Simulation summary

SrAg2AuGa4 (I4/mmm) was studied in PBEsol, where its near-Fermi-level density of states (DOS, window half-width ≈ 0.4 eV) equals 0.390 states/eV per atom and its formation energy referenced to the P4/mmm phases of SrAg$_{3}$Ga$_{4}$ and SrAu$_{3}$Ga$_{4}$ equals -0.655 meV atom⁻¹. Ti$_{Ta}$ in TaFeSi (Pnma) (1 in 8) was studied in r2SCAN, where its near-Fermi-level density of states (DOS, window half-width ≈ 0.4 eV) equals 0.630 states/eV per atom. As$_{P}$ in TiNi$_{4}$P$_{2}$ (P4$_{2}$/mnm) (1 in 8) was studied in HSE12s, where its near-Fermi-level density of states (DOS, window half-width ≈ 0.4 eV) equals 0.527 states/eV per atom. Within PBEsol, Ge$_{3}$SiC (Cm) is found to have a near-Fermi-level density of states (DOS, window half-width ≈ 0.4 eV) of 0.080 states/eV per atom. NbVMoSi (Ama2) was studied in HSE06, where its near-Fermi-level density of states (DOS, window half-width ≈ 0.4 eV) equals 0.450 states/eV per atom, its arithmetic mean of the Voigt and Reuss shear moduli equals 120.5 GPa, its Hill-averaged Young's modulus equals 307.0 GPa, its highest Γ-point phonon frequency of the simulation cell equals 338.0 1/cm, its isotropic Poisson ratio (VRH) equals 0.274 and its polycrystalline longitudinal elastic wave velocity v$_{l}$ equals 7.091 km/s. BaAg$_{8}$Te$_{6}$ (R$\bar{3}$) was studied in r2SCAN, where its near-Fermi-level density of states (DOS, window half-width ≈ 0.4 eV) equals 0.531 states/eV per atom. Within PBEsol, neutral Al$_{Nb}$ in NbNiCuAl (F$\bar{4}$3m) (32-atom cell) is found to have a near-Fermi-level density of states (DOS, window half-width ≈ 0.4 eV) of 0.477 states/eV per atom. Within r2SCAN, a neutral native molybdenum interstitial in Mo2TiWSe8 (Pmm2) (24 atoms per supercell) (remark: doubtful: the average over energy may be far from the value at the Fermi level itself, and can even change the other way) is found to have a near-Fermi-level density of states (DOS, window half-width ≈ 0.4 eV) of 0.099 states/eV per atom. Within HSE06, Hf$_{Sc}$ in ScIn (P4/mmm) (1 in 16) is found to have a near-Fermi-level density of states (DOS, window half-width ≈ 0.4 eV) of 0.625 states/eV per atom. Fe$_{2}$HfSi$_{2}$ (Pbcm) was studied in HSE06, where its near-Fermi-level density of states (DOS, window half-width ≈ 0.4 eV) equals 0.334 states/eV per atom, its spin polarization near the Fermi level equals 11.42 % and its max. atomic spin moment m$_{s}$ equals 2.351 Bohr magnetons. Au$_{2}$Cu$_{3}$InSn$_{6}$ (R$\bar{3}$) was studied in rev-vdW-DF2, where its near-Fermi-level density of states (DOS, window half-width ≈ 0.4 eV) equals 0.383 states/eV per atom. Within optB86b-vdW, Pb substituting for Sn in CaLaPt4Sn2 (P-6m2) (1 in 8) is found to have a near-Fermi-level density of states (DOS, window half-width ≈ 0.4 eV) of 0.507 states/eV per atom. Within r2SCAN, Sc$_{4}$MoAl$_{3}$ (I4/mmm) is found to have a near-Fermi-level density of states (DOS, window half-width ≈ 0.4 eV) of 0.590 states/eV per atom. Within HSE06, Ba$_{3}$CaMg (Cmcm) is found to have a near-Fermi-level density of states (DOS, window half-width ≈ 0.4 eV) of 1.168 states/eV per atom. Within LDA, V$_{5}$Pd (Cmmm) is found to have a near-Fermi-level density of states (DOS, window half-width ≈ 0.4 eV) of 1.073 states/eV per atom. Within optPBE-vdW, Sn substituting for Al (next to 9 Al and 3 Cr) in Cr5Al8 (R3m) (1 in 16) (remark: doubtful) is found to have a near-Fermi-level density of states (DOS, window half-width ≈ 0.4 eV) of 0.770 states/eV per atom, a spin polarization near the Fermi level of -4.75 %, a total magnetization of the cell of 4.128 Bohr magnetons and a max. atomic spin moment m$_{s}$ of 0.917 Bohr magnetons. Hf$_{5}$Si$_{3}$ (P6$_{3}$/mcm) was studied in HSE06, where its near-Fermi-level density of states (DOS, window half-width ≈ 0.4 eV) equals 0.365 states/eV per atom. Within EV93, Ge$_{Al}$ in Sc$_{9}$ZrAl$_{2}$ (P4/mmm) (1 in 4) is found to have a near-Fermi-level density of states (DOS, window half-width ≈ 0.4 eV) of 1.349 states/eV per atom. ScTiCo$_{8}$Au$_{2}$ (P$\bar{4}$m2) was studied in r2SCAN (remark: doubtful), where its near-Fermi-level density of states (DOS, window half-width ≈ 0.4 eV) equals 0.880 states/eV per atom, its spin polarization near the Fermi level equals -55.21 %, its max. atomic spin moment m$_{s}$ equals 1.771 Bohr magnetons and its formation energy referenced to the F$\bar{4}$3m phases of TiCo$_{4}$Au and ScCo$_{4}$Au equals -3.788 meV atom⁻¹. IrB$_{2}$ (iridium diboride) (Pmmn) was studied in PBEsol, where its near-Fermi-level density of states (DOS, window half-width ≈ 0.4 eV) equals 0.279 states/eV per atom. Neutral Vac$_{Zr}$ (site 2 of 2) in Zr$_{4}$AlC$_{2}$Sb (P$\bar{6}$m2) (32-atom cell) was studied in HSE06, where its near-Fermi-level density of states (DOS, window half-width ≈ 0.4 eV) equals 0.397 states/eV per atom. MnFe$_{4}$PdNi$_{4}$ (P4mm) was studied in HSE06, where its near-Fermi-level density of states (DOS, window half-width ≈ 0.4 eV) equals 0.439 states/eV per atom, its spin polarization near the Fermi level equals -53.81 % and its max. atomic spin moment m$_{s}$ equals 4.006 Bohr magnetons. Within r2SCAN, Ag substituting for Ni (next to 4 Mn, 4 Ni and 4 Pt) in Mn3Co2Pt3Ni4 (P4mm) (6.25% Ag) is found to have a near-Fermi-level density of states (DOS, window half-width ≈ 0.4 eV) of 0.600 states/eV per atom, a spin polarization near the Fermi level of -39.96 %, a total magnetization of the cell of 74.44 Bohr magnetons and a max. atomic spin moment m$_{s}$ of 3.960 Bohr magnetons. Within OFR2, N substituting for C in Nb4C2SiGe (P-6m2) (1 in 8) is found to have a near-Fermi-level density of states (DOS, window half-width ≈ 0.4 eV) of 0.393 states/eV per atom. Within HSE06, SrPt$_{4}$Ge$_{12}$ (Im$\bar{3}$) is found to have a near-Fermi-level density of states (DOS, window half-width ≈ 0.4 eV) of 0.424 states/eV per atom. Within PBEsol, Pd$_{Pt}$ (next to 12 Pt) in MgPt$_{7}$ (Fm$\bar{3}$m) (1 in 28) is found to have a near-Fermi-level density of states (DOS, window half-width ≈ 0.4 eV) of 1.018 states/eV per atom. Within PBEsol, Na$_{Ca}$ in Ca$_{4}$AlSn$_{3}$ (C2/c) (1 in 16) (remark: doubtful) is found to have a near-Fermi-level density of states (DOS, window half-width ≈ 0.4 eV) of 0.322 states/eV per atom. Neutral Vac$_{Mg}$ in MgLa$_{2}$CBi (P4/mmm) (40-atom cell) was studied in HSE06 (remark: doubtful), where its near-Fermi-level density of states (DOS, window half-width ≈ 0.4 eV) equals 0.290 states/eV per atom. Within r2SCAN, tetragonal triuranium silicide is found to have a near-Fermi-level density of states (DOS, window half-width ≈ 0.4 eV) of 1.898 states/eV per atom. Ga$_{Al}$ (5-fold site) in Ba$_{2}$MgAl$_{3}$Ge$_{4}$ (C222) (1 in 9) was studied in PBEsol, where its near-Fermi-level density of states (DOS, window half-width ≈ 0.4 eV) equals 0.308 states/eV per atom. A neutral Ni-on-Al antisite (10-fold site) in MgNi4Al8 (C2/m) (26-atom cell) was studied in MGGAC, where its near-Fermi-level density of states (DOS, window half-width ≈ 0.4 eV) equals 0.344 states/eV per atom. Zn$_{2}$Pt$_{19}$Ag$_{15}$ (Cm) (far pair) was studied in LDA, where its near-Fermi-level density of states (DOS, window half-width ≈ 0.4 eV) equals 0.723 states/eV per atom.